1. B₂FeNi [Amm2, No. 38], +2.25% shear strain between [001] and [010]: r²SCAN mean density of states in a window of roughly ±0.2 eV centred on EF 0.264 states/eV per atom, mean Fermi velocity ⟨vF⟩ 4.655 10⁵ m/s, spin polarisation of the electronic states near the Fermi level 18.01 %, largest local magnetic moment (spin contribution) 1.525 μ_B
2. TiWRuCu [P4mm]: LAK mean density of states in a window of roughly ±0.2 eV centred on EF 0.558 states/eV per atom, mean Fermi velocity ⟨vF⟩ 3.679 10⁵ m/s
3. ordered Ta₀.₇₅Nb₀.₂₅C [C2/m, No. 12]: LDA mean density of states in a window of roughly ±0.2 eV centred on EF 0.344 states/eV per atom
4. AuNi₃PtZn₃ [P-4m2, No. 115], +1.6% biaxial strain in the (100) plane: GGA-PBE (remark: doubtful: the average over energy may be far from the value at the Fermi level itself, and can even change the other way) mean density of states in a window of roughly ±0.2 eV centred on EF 0.676 states/eV per atom